First-principles data

When the point defect Ag_Ti in Ti2In5 (space group P4/mbm) (1 of 8 replaced) is calculated with HSE, the mean density of states in a window of roughly ±0.4 eV centred on EF is 0.476 states/eV per atom.
We ran GGA-PBEsol on the neutral point defect Sr_La in SrLa2Ni9 (space group R-3m) (36-atom host supercell) and found that its mean density of states in a window of roughly ±0.4 eV centred on EF is 0.951 states/eV per atom, its DOS spin polarization near EF is -18.02 % and its largest single-site spin moment (m_max) is 0.264 μ_B.
We ran r²SCAN+SOC on the neutral point defect Vac_Hf (14-fold site) in Hf5Zn3 (space group P4/mmm) (32-atom host supercell) and found that its mean density of states in a window of roughly ±0.4 eV centred on EF is 0.669 states/eV per atom.
When the neutral point defect Vac_W (next to 3 Ti and 11 W) in TiW6 (space group R-3m) (28-atom host supercell) is calculated with r²SCAN+SOC, the mean density of states in a window of roughly ±0.4 eV centred on EF is 0.617 states/eV per atom.
When the neutral point defect Rh_Ta (next to 2 Rh and 12 Ta) in Ta5Rh (space group Cmmm) (36-atom host supercell) is calculated with r²SCAN+SOC, the mean density of states in a window of roughly ±0.4 eV centred on EF is 0.759 states/eV per atom.
When ZrTi6N7 (space group I4/mmm) is calculated with r²SCAN+rVV10, the mean density of states in a window of roughly ±0.4 eV centred on EF is 0.413 states/eV per atom.
When AuCu (space group Pmma) is calculated with HSEsol, the mean density of states in a window of roughly ±0.4 eV centred on EF is 0.216 states/eV per atom.
We ran HSE on the point defect Au_Cu (site 3 of 3) in Sr5Cu3 (space group Fmmm) (1 of 12 replaced) and found that its mean density of states in a window of roughly ±0.4 eV centred on EF is 0.579 states/eV per atom.
When In substituting for Ag in NbMo5PtAg (space group Pmm2) (1 in 4) is calculated with HSE, the mean density of states in a window of roughly ±0.4 eV centred on EF is 0.709 states/eV per atom.
We ran GGA-PBEsol on the point defect Ti_Nb in NbW3 (space group P42/mmc) (1 of 8 replaced) and found that its mean density of states in a window of roughly ±0.4 eV centred on EF is 0.690 states/eV per atom.
When CoAg2Cu2 (space group Fmmm) is calculated with GGA-PBEsol, the mean density of states in a window of roughly ±0.4 eV centred on EF is 0.704 states/eV per atom, the DOS spin polarization near EF is -58.30 % and the largest single-site spin moment (m_max) is 1.541 μ_B.
We ran LDA on the point defect Se_Te in Sn3AsTe2 (space group P-1) (1 of 12 replaced) and found that its mean density of states in a window of roughly ±0.4 eV centred on EF is 0.433 states/eV per atom.